Computed values

According to PBEsol, CdCu₃O₄ [Pm, No. 6] has an electronic density of states at the Fermi level N(EF) of 0.602 states/eV per atom.
At the MACE-MPA-0 (machine-learned potential) level, HgZrO₂Se [P4/mmm, No. 123] shows an enthalpy of formation of -1.75 eV per atom.
According to PBE, Ag₂InGaTe₄ [Ama2, No. 40] (under biaxial strain of -2% in the (001) plane) has a density of electronic states g(E) within roughly 0.4 eV on either side of the Fermi level of 0.188 states/eV per atom, a strain energy of 3.207 meV/atom and an average in-plane stress (σxx + σyy)/2 (tensile > 0) of -0.770 GPa.
According to rSCAN, TiNbN2 [P4/mmm] (+0.8% biaxial strain in the (110) plane) has a density of electronic states g(E) within roughly 0.2 eV on either side of the Fermi level of 0.482 states/eV per atom.